Computed values

alpha-Be$_3$N$_2$, interstitial copper; the study of a defect (r²SCAN, against HSE06's band edges); defect's formation energy in mid-gap, under the growth that favours it 4.80 eV; mid-gap cost of interstitial Cu from its element 4.80 eV
Be$_2$PN$_3$ in Cmc2$_1$; r²SCAN+rVV10; net moment 0.00 μB/atom
CuScS2 in P3m1, (01-12) surface; r²SCAN; surface energy 0.55 J/m2
Zr2ReAl3 in P63/mmc; r²SCAN; volume 17.4 Å³/atom
Mo$_{16}$Ga$_7$B$_{16}$ in Pmm2, nonmagnetic calculation; r²SCAN; volume 11.2 Å³/atom
CsBaSr2Mg7Al9N16 in P1, (100) surface; r²SCAN (remark: may be polar); surface energy 1.43 J/m2
NaCa3CoO6 in C2; HSE06; computed least direct gap 1.78 eV
CaTi$_2$O$_5$ in P2$_1$; HSE06; volume 11.2 Å³/atom
GdSb$_8$(BF$_3$)$_2$(BF$_4$)$_5$F$_{38}$ in Cm; HSE06; computed least direct gap 6.24 eV
Co2Ga2GeSb in R3m; PBEsol; net moment 0.00 μB/atom
SbTeF$_7$ in P1; r²SCAN+rVV10; net moment 0.00 μB/atom
TiMnAl in P4$_1$22; r²SCAN; mean energy of a set of vacancies 1.88 eV